Simulation summary

We ran r2SCAN with spin–orbit coupling on orthorhombic InTiSc (Cmcm, #63) and found that its titanium orbital moment m$_{orb}$ for the [1 0.08 0] spin direction is -0.024 μ_B and its m$_L$(Ti) with spins along the c direction is -0.021 μ_B.
When tetragonal Pd$_5$FeTe (P4/mmm, #123) is calculated with r2SCAN with spin–orbit coupling, the m$_L$(Fe) with spins along the c direction is 0.067 μ_B and the iron orbital moment m$_{orb}$ for S ∥ a is 0.062 μ_B.